We ran DFT (r2SCAN) on Ti2RhAl (I4/mmm) and found that its formation enthalpy is -0.7 eV per atom. We ran DFT (r2SCAN) on Y<sub>12</sub>Ni<sub>6</sub>Pb (Im-3) and found that its formation enthalpy is -0.4 eV per atom. We ran r2SCAN+rVV10 on Ag<sub>2</sub>ZnAlSe<sub>4</sub> (I-4) and found that its formation enthalpy is -0.5 eV per atom. We ran r2SCAN+rVV10 on SrCuSn2Se4 (Cmcm) and found that its formation enthalpy is -0.8 eV per atom.